HSE06 hybrid DFT predicts that Ti<sub>Hf</sub> in HfSiO<sub>4</sub> (I4<sub>1</sub>/amd) (ground-state configuration in each charge state) (remark: not checked against measurements) has a lowest eigenvalue of the elastic dipole tensor in charge state 0 (positive for lattice expansion) of -10.3 eV, an intermediate eigenvalue of the elastic dipole tensor in charge state 0 (positive for lattice expansion) of -10.3 eV and a P<sub>1</sub> in the 0 charge state (elastic dipole principal values ordered P<sub>1</sub> ≥ P<sub>2</sub> ≥ P<sub>3</sub>, positive for dilatation of the crystal) of -9.0 eV. DD-r2SCAN predicts that Na on Mg's site next to a vacancy of O in MgO (Fm-3m) (in its lowest form at each charge) (remark: not checked against measurements) has a min eig(P<sub>ij</sub>), elastic dipole tensor, q = -1, E<sub>F</sub> − E<sub>VBM</sub> = 0 (positive for expansion) of 6.6 eV, an intermediate principal double-force moment of the defect (elastic dipole, positive = expansive), charge -1, Fermi level at the top of the valence band of 9.0 eV and a maximum eigenvalue of the elastic dipole tensor P<sub>ij</sub> for q = -1 and E<sub>F</sub> = E<sub>VBM</sub> (positive = expansive) of 9.0 eV. DD-r2SCAN predicts that W<sub>Ga</sub> in InGaZnO<sub>4</sub> (P2/m) (chemically ordered cations, lowest-energy relaxed structure in each charge state) (remark: the supercell may bias an open shell's anisotropy; not checked against measurements) has a min eig(P<sub>ij</sub>), elastic dipole tensor, q = +1, E<sub>F</sub> − E<sub>VBM</sub> = 0 (positive for expansion) of 6.4 eV, an intermediate principal double-force moment of the defect (elastic dipole, positive = expansive), charge +1, Fermi level at the top of the valence band of 6.9 eV and a maximum eigenvalue of the elastic dipole tensor P<sub>ij</sub> for q = +1 and E<sub>F</sub> = E<sub>VBM</sub> (positive = expansive) of 13.8 eV. r2SCAN meta-GGA predicts that B<sub>Al</sub>–Mg<sub>Al</sub> in wurtzite AlN (ground-state configuration in each charge state) (remark: not checked against measurements) has a min eig(P<sub>ij</sub>), elastic dipole tensor, q = -1, E<sub>F</sub> − E<sub>VBM</sub> = 0 (positive for expansion) of -13.6 eV, an intermediate principal double-force moment of the defect (elastic dipole, positive = expansive), charge -1, Fermi level at the top of the valence band of -3.8 eV and a maximum eigenvalue of the elastic dipole tensor P<sub>ij</sub> for q = -1 and E<sub>F</sub> = E<sub>VBM</sub> (positive = expansive) of -1.6 eV. HSE06 hybrid DFT predicts that F<sub>O</sub>–V<sub>O</sub> in θ-Al<sub>2</sub>O<sub>3</sub> (C2/m) (at the energy minimum of the migration path) (remark: not checked against measurements) has a min eig(P<sub>ij</sub>), elastic dipole tensor, q = +1, E<sub>F</sub> − E<sub>VBM</sub> = 0 (positive for expansion) of -4.4 eV, an intermediate principal double-force moment of the defect (elastic dipole, positive = expansive), charge +1, Fermi level at the top of the valence band of -0.8 eV and a maximum eigenvalue of the elastic dipole tensor P<sub>ij</sub> for q = +1 and E<sub>F</sub> = E<sub>VBM</sub> (positive = expansive) of 2.4 eV. r2SCAN meta-GGA predicts that As<sub>Ge</sub>–F<sub>i</sub> in alpha-Ge (ground-state configuration in each charge state) has a lowest eigenvalue of the elastic dipole tensor in charge state 0 (positive for lattice expansion) of 3.9 eV, an intermediate eigenvalue of the elastic dipole tensor in charge state 0 (positive for lattice expansion) of 3.9 eV and a P<sub>1</sub> in the 0 charge state (elastic dipole principal values ordered P<sub>1</sub> ≥ P<sub>2</sub> ≥ P<sub>3</sub>, positive for dilatation of the crystal) of 4.8 eV. GGA-PBEsol gives Au<sub>Co</sub> in B20 CoSi (P2<sub>1</sub>3) (remark: not checked against measurements) a lowest principal value of the force dipole tensor (positive when it dilates the crystal) of 13.0 eV, a middle principal value of the elastic dipole tensor P<sub>ij</sub> (positive = expands the crystal) of 13.0 eV and a P<sub>1</sub> (elastic dipole principal values ordered P<sub>1</sub> ≥ P<sub>2</sub> ≥ P<sub>3</sub>, positive for dilatation of the crystal) of 16.3 eV. DD-r2SCAN predicts that B<sub>C</sub>–O<sub>i</sub> in 4H-SiC (ground-state configuration in each charge state) (remark: not checked against measurements) has a min eig(P<sub>ij</sub>), elastic dipole tensor, q = +1, E<sub>F</sub> − E<sub>VBM</sub> = 0 (positive for expansion) of 5.9 eV, an intermediate principal double-force moment of the defect (elastic dipole, positive = expansive), charge +1, Fermi level at the top of the valence band of 18.3 eV and a maximum eigenvalue of the elastic dipole tensor P<sub>ij</sub> for q = +1 and E<sub>F</sub> = E<sub>VBM</sub> (positive = expansive) of 29.6 eV. DD-r2SCAN predicts that Li<sub>Ga</sub> in monoclinic Ga<sub>2</sub>O<sub>3</sub> (ground-state configuration in each charge state) (remark: not checked against measurements) has a min eig(P<sub>ij</sub>), elastic dipole tensor, q = -2, E<sub>F</sub> − E<sub>VBM</sub> = 0 (positive for expansion) of 3.3 eV, an intermediate principal double-force moment of the defect (elastic dipole, positive = expansive), charge -2, Fermi level at the top of the valence band of 3.5 eV and a maximum eigenvalue of the elastic dipole tensor P<sub>ij</sub> for q = -2 and E<sub>F</sub> = E<sub>VBM</sub> (positive = expansive) of 5.5 eV. DD-r2SCAN gives a vacancy of In next to a vacancy of P in zinc-blende InP (F-43m) (in its lowest form at each charge) a min eig(P<sub>ij</sub>), elastic dipole tensor, q = -2, E<sub>F</sub> − E<sub>VBM</sub> = 0 (positive for expansion) of -18.9 eV, an intermediate principal double-force moment of the defect (elastic dipole, positive = expansive), charge -2, Fermi level at the top of the valence band of -11.2 eV and a maximum eigenvalue of the elastic dipole tensor P<sub>ij</sub> for q = -2 and E<sub>F</sub> = E<sub>VBM</sub> (positive = expansive) of -10.7 eV. r2SCAN meta-GGA predicts that Ti<sub>Hf</sub>–V<sub>Hf</sub> in o-HfO<sub>2</sub> (Pca2<sub>1</sub>) (at the energy minimum of the migration path) (remark: a rival form or path lies close; not checked against measurements) has a min eig(P<sub>ij</sub>), elastic dipole tensor, q = -4, E<sub>F</sub> − E<sub>VBM</sub> = 0 (positive for expansion) of 4.9 eV, an intermediate principal double-force moment of the defect (elastic dipole, positive = expansive), charge -4, Fermi level at the top of the valence band of 11.8 eV and a maximum eigenvalue of the elastic dipole tensor P<sub>ij</sub> for q = -4 and E<sub>F</sub> = E<sub>VBM</sub> (positive = expansive) of 15.9 eV. DD-r2SCAN gives V<sub>Ga</sub>–H<sub>i</sub> in hexagonal GaN (ground-state configuration in each charge state) (remark: the spin is unsure; not checked against measurements) a lowest eigenvalue of the elastic dipole tensor in charge state 0 (positive for lattice expansion) of 3.5 eV, an intermediate eigenvalue of the elastic dipole tensor in charge state 0 (positive for lattice expansion) of 3.8 eV and a P<sub>1</sub> in the 0 charge state (elastic dipole principal values ordered P<sub>1</sub> ≥ P<sub>2</sub> ≥ P<sub>3</sub>, positive for dilatation of the crystal) of 4.4 eV.